Calculated properties

Within r²SCAN + Boltzmann transport with a constant relaxation time, InAuLu (P-62m) (r2SCAN-relaxed structure) (remark: this method missed its lab check on Hall coefficients for a constant mean free path; so anisotropic that a polycrystal's value can lie far from the mean) is found to have an ordinary low-field Hall coefficient RH for B ∥ a at 295 K (negative for electrons) of 3.05 ×10⁻¹⁰ m³/C, an initial slope dρ_H/dB of the ordinary Hall resistivity at 295 K for B ∥ c (negative if electron-like) of 77.0 ×10⁻¹⁰ m³/C and an ordinary ⟨RH⟩ (295 K, B → 0, orientation average) of 27.7 ×10⁻¹⁰ m³/C. NiLa (Cmcm) (r2SCAN-optimized geometry with lattice parameters a < c < b) was studied in PBEsol + Boltzmann transport with a constant relaxation time (remark: the same calculation in r2SCAN missed its lab check on Hall coefficients for a constant mean free path; so anisotropic that a polycrystal's value can lie far from the mean), where its ordinary low-field Hall coefficient RH for B ∥ a at 295 K (negative for electrons) equals -2.15 ×10⁻¹⁰ m³/C, its ordinary RH (B ∥ b, B → 0, 295 K) equals 0.032 ×10⁻¹⁰ m³/C, its initial slope dρ_H/dB of the ordinary Hall resistivity at 295 K for B ∥ c (negative if electron-like) equals -1.00 ×10⁻¹⁰ m³/C and its ordinary ⟨RH⟩ (295 K, B → 0, orientation average) equals -1.04 ×10⁻¹⁰ m³/C. niobium hemicarbide (Pnma) (crystal structure from r²SCAN, cell edges b, c, a in order of increasing length) was studied in r²SCAN+SOC + Boltzmann transport with a constant relaxation time (remark: the same calculation in r2SCAN missed its lab check on Hall coefficients for a constant mean free path), where its ordinary low-field Hall coefficient RH for B ∥ a at 295 K (negative for electrons) equals -10.0 ×10⁻¹⁰ m³/C, its ordinary RH (B ∥ b, B → 0, 295 K) equals -56.6 ×10⁻¹⁰ m³/C, its initial slope dρ_H/dB of the ordinary Hall resistivity at 295 K for B ∥ c (negative if electron-like) equals -17.5 ×10⁻¹⁰ m³/C and its ordinary ⟨RH⟩ (295 K, B → 0, orientation average) equals -28.1 ×10⁻¹⁰ m³/C. NaCl-type yttrium monoantimonide (r2SCAN-relaxed structure) was studied in LAK + Boltzmann transport with a constant relaxation time (remark: the same calculation in r2SCAN missed its lab check on Hall coefficients for a constant mean free path; without dispersion, so weakly bound layers or chains may lie too far apart; the mean Hall coefficient's sign depends on the scattering that is assumed), where its normal Hall coefficient at 295 K (low field, negative for n-type conduction) equals 6.33 ×10⁻¹⁰ m³/C. Within r²SCAN+SOC + Boltzmann transport with a constant mean free path, B2 RuHf (r2SCAN-relaxed structure) (remark: the same calculation in r2SCAN missed its lab check) is found to have a normal Hall coefficient at 295 K (low field, negative for n-type conduction) of 4.12 ×10⁻¹⁰ m³/C. Pd₂CaAs₂ (I4/mmm) (r2SCAN-relaxed structure) was studied in PBEsol + Boltzmann transport with a constant relaxation time (remark: the same calculation in r2SCAN missed its lab check on Hall coefficients for a constant mean free path), where its ordinary low-field Hall coefficient RH for B ∥ a at 295 K (negative for electrons) equals -0.122 ×10⁻¹⁰ m³/C, its initial slope dρ_H/dB of the ordinary Hall resistivity at 295 K for B ∥ c (negative if electron-like) equals -0.404 ×10⁻¹⁰ m³/C and its ordinary ⟨RH⟩ (295 K, B → 0, orientation average) equals -0.216 ×10⁻¹⁰ m³/C. Rh₉Y₄Si₅ (R-3m) (r2SCAN-relaxed structure) was studied in HSE06 + Boltzmann transport with a constant relaxation time (remark: the same calculation in r2SCAN missed its lab check on Hall coefficients for a constant mean free path; so anisotropic that a polycrystal's value can lie far from the mean), where its ordinary low-field Hall coefficient RH for B ∥ a at 295 K (negative for electrons) equals 5.22 ×10⁻¹⁰ m³/C, its initial slope dρ_H/dB of the ordinary Hall resistivity at 295 K for B ∥ c (negative if electron-like) equals 13.0 ×10⁻¹⁰ m³/C and its ordinary ⟨RH⟩ (295 K, B → 0, orientation average) equals 7.82 ×10⁻¹⁰ m³/C. PdHfGe (P2₁/m) (after r2SCAN structural relaxation, unit cell with b < a < c) was studied in PBEsol + Boltzmann transport with a constant mean free path (remark: the same calculation in r2SCAN missed its lab check; so anisotropic that a polycrystal's value can lie far from the mean), where its ordinary ⟨RH⟩ (295 K, B → 0, orientation average) equals 8.15 ×10⁻¹⁰ m³/C. V3B2 (P4/mbm) (r2SCAN structure) was studied in HSE06 + Boltzmann transport with a constant mean free path (remark: the same calculation in r2SCAN missed its lab check), where its ordinary low-field Hall coefficient RH for B ∥ a at 295 K (negative for electrons) equals 2.42 ×10⁻¹⁰ m³/C, its initial slope dρ_H/dB of the ordinary Hall resistivity at 295 K for B ∥ c (negative if electron-like) equals 4.29 ×10⁻¹⁰ m³/C and its ordinary ⟨RH⟩ (295 K, B → 0, orientation average) equals 3.04 ×10⁻¹⁰ m³/C. Within LAK + Boltzmann transport with a constant mean free path, RhPb2 (I4/mcm) (r2SCAN structure) (remark: the same calculation in r2SCAN missed its lab check; the mean Hall coefficient's sign depends on the scattering that is assumed) is found to have an ordinary low-field Hall coefficient RH for B ∥ a at 295 K (negative for electrons) of 1.08 ×10⁻¹⁰ m³/C, an initial slope dρ_H/dB of the ordinary Hall resistivity at 295 K for B ∥ c (negative if electron-like) of -2.68 ×10⁻¹⁰ m³/C and an ordinary ⟨RH⟩ (295 K, B → 0, orientation average) of -0.177 ×10⁻¹⁰ m³/C. Within r²SCAN + Boltzmann transport with a constant mean free path, ZnBaGe (P6₃/mmc) (r2SCAN-relaxed structure) (remark: this method missed its lab check; the mean Hall coefficient's sign depends on the scattering that is assumed; the bands' parts of the mean Hall coefficient nearly cancel, so unequal scattering could change even its sign; so anisotropic that a polycrystal's value can lie far from the mean) is found to have an ordinary low-field Hall coefficient RH for B ∥ a at 295 K (negative for electrons) of -29.5 ×10⁻¹⁰ m³/C, an initial slope dρ_H/dB of the ordinary Hall resistivity at 295 K for B ∥ c (negative if electron-like) of 12.4 ×10⁻¹⁰ m³/C and an ordinary ⟨RH⟩ (295 K, B → 0, orientation average) of -15.5 ×10⁻¹⁰ m³/C. SnNi₂Hf₂ (P4₂/mnm) (r2SCAN-relaxed structure) was studied in HSE06 + Boltzmann transport with a constant relaxation time (remark: the same calculation in r2SCAN missed its lab check on Hall coefficients for a constant mean free path; the mean Hall coefficient's sign depends on the scattering that is assumed), where its ordinary low-field Hall coefficient RH for B ∥ a at 295 K (negative for electrons) equals 5.59 ×10⁻¹⁰ m³/C, its initial slope dρ_H/dB of the ordinary Hall resistivity at 295 K for B ∥ c (negative if electron-like) equals 28.5 ×10⁻¹⁰ m³/C and its ordinary ⟨RH⟩ (295 K, B → 0, orientation average) equals 13.2 ×10⁻¹⁰ m³/C. Within r²SCAN + Boltzmann transport with electron-phonon scattering, Ga₂RhLi (Fm-3m) (remark: this method missed its lab check on Hall coefficients for a constant mean free path) is found to have a normal Hall coefficient at 295 K (low field, negative for n-type conduction) of 0.917 ×10⁻¹⁰ m³/C and a μ_Hall (T = 295 K, e-ph scattering only) of 5.5 cm²/(V s). PdLaP (P6₃/mmc) (r2SCAN-relaxed structure) was studied in LAK + Boltzmann transport with a constant relaxation time (remark: the same calculation in r2SCAN missed its lab check on Hall coefficients for a constant mean free path; the mean Hall coefficient's sign depends on the scattering that is assumed; so anisotropic that a polycrystal's value can lie far from the mean), where its ordinary low-field Hall coefficient RH for B ∥ a at 295 K (negative for electrons) equals 47.6 ×10⁻¹⁰ m³/C, its initial slope dρ_H/dB of the ordinary Hall resistivity at 295 K for B ∥ c (negative if electron-like) equals 56.9 ×10⁻¹⁰ m³/C and its ordinary ⟨RH⟩ (295 K, B → 0, orientation average) equals 50.7 ×10⁻¹⁰ m³/C. AuBa (Pnma) (crystal structure from r²SCAN, cell edges b, c, a in order of increasing length) was studied in HSE06 + Boltzmann transport with a constant mean free path (remark: the same calculation in r2SCAN missed its lab check; the mean Hall coefficient's sign depends on the scattering that is assumed), where its ordinary low-field Hall coefficient RH for B ∥ a at 295 K (negative for electrons) equals -1.23 ×10⁻¹⁰ m³/C, its ordinary RH (B ∥ b, B → 0, 295 K) equals -4.58 ×10⁻¹⁰ m³/C, its initial slope dρ_H/dB of the ordinary Hall resistivity at 295 K for B ∥ c (negative if electron-like) equals 1.63 ×10⁻¹⁰ m³/C and its ordinary ⟨RH⟩ (295 K, B → 0, orientation average) equals -1.39 ×10⁻¹⁰ m³/C. Within HSE06 + Boltzmann transport with a constant mean free path, lutetium tritelluride (Cmcm) (r2SCAN-optimized geometry with lattice parameters a < c < b) (remark: the same calculation in r2SCAN missed its lab check; without dispersion, so weakly bound layers or chains may lie too far apart; so anisotropic that a polycrystal's value can lie far from the mean; numerically unsure, as it hardly conducts in one direction) is found to have an ordinary low-field Hall coefficient RH for B ∥ a at 295 K (negative for electrons) of -2.05 ×10⁻¹⁰ m³/C, an ordinary RH (B ∥ b, B → 0, 295 K) of 0.018 ×10⁻¹⁰ m³/C, an initial slope dρ_H/dB of the ordinary Hall resistivity at 295 K for B ∥ c (negative if electron-like) of -7.73 ×10⁻¹⁰ m³/C and an ordinary ⟨RH⟩ (295 K, B → 0, orientation average) of -3.25 ×10⁻¹⁰ m³/C. Within HSE06 + Boltzmann transport with a constant mean free path, Ni₃Hf (P6₃/mmc) (r2SCAN-relaxed structure) (remark: the same calculation in r2SCAN missed its lab check; the mean Hall coefficient's sign depends on the scattering that is assumed; so anisotropic that a polycrystal's value can lie far from the mean) is found to have an ordinary low-field Hall coefficient RH for B ∥ a at 295 K (negative for electrons) of -5.60 ×10⁻¹⁰ m³/C, an initial slope dρ_H/dB of the ordinary Hall resistivity at 295 K for B ∥ c (negative if electron-like) of 9.62 ×10⁻¹⁰ m³/C and an ordinary ⟨RH⟩ (295 K, B → 0, orientation average) of -0.527 ×10⁻¹⁰ m³/C. Within HSE06 + Boltzmann transport with a constant relaxation time, L12 Pt₃Zr (Pm-3m) (r2SCAN-relaxed structure) (remark: the same calculation in r2SCAN missed its lab check on Hall coefficients for a constant mean free path; the mean Hall coefficient's sign depends on the scattering that is assumed) is found to have a normal Hall coefficient at 295 K (low field, negative for n-type conduction) of 25.5 ×10⁻¹⁰ m³/C. calcium nickel nitride (P4₂/mmc) (r2SCAN-relaxed structure) was studied in LAK + Boltzmann transport with a constant mean free path (remark: the same calculation in r2SCAN missed its lab check; a component's sign depends on the scattering that is assumed; so anisotropic that a polycrystal's value can lie far from the mean; numerically unsure, as it hardly conducts in one direction), where its ordinary low-field Hall coefficient RH for B ∥ a at 295 K (negative for electrons) equals 3.05 ×10⁻¹⁰ m³/C, its initial slope dρ_H/dB of the ordinary Hall resistivity at 295 K for B ∥ c (negative if electron-like) equals -0.070 ×10⁻¹⁰ m³/C and its ordinary ⟨RH⟩ (295 K, B → 0, orientation average) equals 2.01 ×10⁻¹⁰ m³/C. yttrium tetraboride (P4/mbm) (r2SCAN-relaxed structure) was studied in LAK + Boltzmann transport with a constant relaxation time (remark: the same calculation in r2SCAN missed its lab check on Hall coefficients for a constant mean free path; so anisotropic that a polycrystal's value can lie far from the mean), where its ordinary low-field Hall coefficient RH for B ∥ a at 295 K (negative for electrons) equals -3.49 ×10⁻¹⁰ m³/C, its initial slope dρ_H/dB of the ordinary Hall resistivity at 295 K for B ∥ c (negative if electron-like) equals -20.7 ×10⁻¹⁰ m³/C and its ordinary ⟨RH⟩ (295 K, B → 0, orientation average) equals -9.22 ×10⁻¹⁰ m³/C. Within r²SCAN+SOC + Boltzmann transport with a constant relaxation time, KRh2As2 (I4/mmm) (r2SCAN structure) (remark: the same calculation in r2SCAN missed its lab check on Hall coefficients for a constant mean free path; so anisotropic that a polycrystal's value can lie far from the mean) is found to have an ordinary low-field Hall coefficient RH for B ∥ a at 295 K (negative for electrons) of -0.416 ×10⁻¹⁰ m³/C, an initial slope dρ_H/dB of the ordinary Hall resistivity at 295 K for B ∥ c (negative if electron-like) of -5.71 ×10⁻¹⁰ m³/C and an ordinary ⟨RH⟩ (295 K, B → 0, orientation average) of -2.18 ×10⁻¹⁰ m³/C. InPt₂Ca₂ (C2/c) (crystal structure from r²SCAN, cell edges b, c, a in order of increasing length) was studied in r²SCAN+SOC + Boltzmann transport with a constant mean free path (remark: the same calculation in r2SCAN missed its lab check; the mean Hall coefficient's sign depends on the scattering that is assumed), where its ordinary ⟨RH⟩ (295 K, B → 0, orientation average) equals 2.17 ×10⁻¹⁰ m³/C. Within HSE06 + Boltzmann transport with a constant mean free path, YPd2Al (P63/mmc) (r2SCAN structure) (remark: the same calculation in r2SCAN missed its lab check; the mean Hall coefficient's sign depends on the scattering that is assumed) is found to have an ordinary low-field Hall coefficient RH for B ∥ a at 295 K (negative for electrons) of -1.18 ×10⁻¹⁰ m³/C, an initial slope dρ_H/dB of the ordinary Hall resistivity at 295 K for B ∥ c (negative if electron-like) of -0.119 ×10⁻¹⁰ m³/C and an ordinary ⟨RH⟩ (295 K, B → 0, orientation average) of -0.828 ×10⁻¹⁰ m³/C. Sn₂Cu₂La (P4/nmm) (r2SCAN-relaxed structure) was studied in LAK + Boltzmann transport with a constant mean free path (remark: the same calculation in r2SCAN missed its lab check), where its ordinary low-field Hall coefficient RH for B ∥ a at 295 K (negative for electrons) equals 4.49 ×10⁻¹⁰ m³/C, its initial slope dρ_H/dB of the ordinary Hall resistivity at 295 K for B ∥ c (negative if electron-like) equals 3.10 ×10⁻¹⁰ m³/C and its ordinary ⟨RH⟩ (295 K, B → 0, orientation average) equals 4.03 ×10⁻¹⁰ m³/C. Within r²SCAN + Boltzmann transport with a constant mean free path, C14 Laves phase Na₂Cs (P6₃/mmc) (r2SCAN-relaxed structure) (remark: this method missed its lab check) is found to have an ordinary low-field Hall coefficient RH for B ∥ a at 295 K (negative for electrons) of -9.59 ×10⁻¹⁰ m³/C, an initial slope dρ_H/dB of the ordinary Hall resistivity at 295 K for B ∥ c (negative if electron-like) of -0.012 ×10⁻¹⁰ m³/C and an ordinary ⟨RH⟩ (295 K, B → 0, orientation average) of -6.40 ×10⁻¹⁰ m³/C. AuCa₃N (Pm-3m) (r2SCAN-relaxed structure) was studied in r²SCAN+SOC + Boltzmann transport with a constant relaxation time (remark: the same calculation in r2SCAN missed its lab check on Hall coefficients for a constant mean free path; the mean Hall coefficient's sign depends on the scattering that is assumed), where its normal Hall coefficient at 295 K (low field, negative for n-type conduction) equals 3.40 ×10⁻¹⁰ m³/C. SrLiGe₂ (Pnma) (after r2SCAN structural relaxation, unit cell with b < a < c) was studied in PBEsol + Boltzmann transport with a constant mean free path (remark: the same calculation in r2SCAN missed its lab check; a component's sign depends on the scattering that is assumed; so anisotropic that a polycrystal's value can lie far from the mean), where its ordinary low-field Hall coefficient RH for B ∥ a at 295 K (negative for electrons) equals -5.99 ×10⁻¹⁰ m³/C, its ordinary RH (B ∥ b, B → 0, 295 K) equals -10.3 ×10⁻¹⁰ m³/C, its initial slope dρ_H/dB of the ordinary Hall resistivity at 295 K for B ∥ c (negative if electron-like) equals -1.56 ×10⁻¹⁰ m³/C and its ordinary ⟨RH⟩ (295 K, B → 0, orientation average) equals -5.96 ×10⁻¹⁰ m³/C. Within r²SCAN + Boltzmann transport with a constant relaxation time, CuZrSiP (P4/nmm) (r2SCAN-relaxed structure) (remark: this method missed its lab check on Hall coefficients for a constant mean free path; a component's sign depends on the scattering that is assumed; so anisotropic that a polycrystal's value can lie far from the mean) is found to have an ordinary low-field Hall coefficient RH for B ∥ a at 295 K (negative for electrons) of -8.73 ×10⁻¹⁰ m³/C, an initial slope dρ_H/dB of the ordinary Hall resistivity at 295 K for B ∥ c (negative if electron-like) of 3.44 ×10⁻¹⁰ m³/C and an ordinary ⟨RH⟩ (295 K, B → 0, orientation average) of -4.68 ×10⁻¹⁰ m³/C. Al₃Pd₅ (Pbam) (crystal structure from r2SCAN, cell edges c, a, b in order of increasing length) was studied in r²SCAN + Boltzmann transport with a constant relaxation time (remark: this method missed its lab check on Hall coefficients for a constant mean free path; a component's sign depends on the scattering that is assumed), where its ordinary low-field Hall coefficient RH for B ∥ a at 295 K (negative for electrons) equals 0.247 ×10⁻¹⁰ m³/C, its ordinary RH (B ∥ b, B → 0, 295 K) equals -1.56 ×10⁻¹⁰ m³/C, its initial slope dρ_H/dB of the ordinary Hall resistivity at 295 K for B ∥ c (negative if electron-like) equals -3.45 ×10⁻¹⁰ m³/C and its ordinary ⟨RH⟩ (295 K, B → 0, orientation average) equals -1.59 ×10⁻¹⁰ m³/C. Ni₂MgLa₂ (P4/mbm) (r2SCAN-relaxed structure) was studied in HSE06 + Boltzmann transport with a constant mean free path (remark: the same calculation in r2SCAN missed its lab check), where its ordinary low-field Hall coefficient RH for B ∥ a at 295 K (negative for electrons) equals -0.754 ×10⁻¹⁰ m³/C, its initial slope dρ_H/dB of the ordinary Hall resistivity at 295 K for B ∥ c (negative if electron-like) equals -1.44 ×10⁻¹⁰ m³/C and its ordinary ⟨RH⟩ (295 K, B → 0, orientation average) equals -0.981 ×10⁻¹⁰ m³/C. BiCuBa (P6₃/mmc) (r2SCAN-relaxed structure) was studied in r²SCAN + Boltzmann transport with a constant mean free path (remark: this method missed its lab check; without dispersion, so weakly bound layers or chains may lie too far apart; its Fermi surface is small, so slight doping could change this greatly; it has a gap, or nearly one, in some functional, so may be no metal; the bands' parts of the mean Hall coefficient nearly cancel, so unequal scattering could change even its sign; so anisotropic that a polycrystal's value can lie far from the mean), where its ordinary low-field Hall coefficient RH for B ∥ a at 295 K (negative for electrons) equals 6.34 ×10⁻¹⁰ m³/C, its initial slope dρ_H/dB of the ordinary Hall resistivity at 295 K for B ∥ c (negative if electron-like) equals 1370 ×10⁻¹⁰ m³/C and its ordinary ⟨RH⟩ (295 K, B → 0, orientation average) equals 461 ×10⁻¹⁰ m³/C. CuScSi (Pnma) (after r2SCAN structural relaxation, unit cell with b < a < c) was studied in LAK + Boltzmann transport with a constant relaxation time (remark: the same calculation in r2SCAN missed its lab check on Hall coefficients for a constant mean free path), where its ordinary low-field Hall coefficient RH for B ∥ a at 295 K (negative for electrons) equals 9.70 ×10⁻¹⁰ m³/C, its ordinary RH (B ∥ b, B → 0, 295 K) equals -1.74 ×10⁻¹⁰ m³/C, its initial slope dρ_H/dB of the ordinary Hall resistivity at 295 K for B ∥ c (negative if electron-like) equals 18.1 ×10⁻¹⁰ m³/C and its ordinary ⟨RH⟩ (295 K, B → 0, orientation average) equals 8.69 ×10⁻¹⁰ m³/C.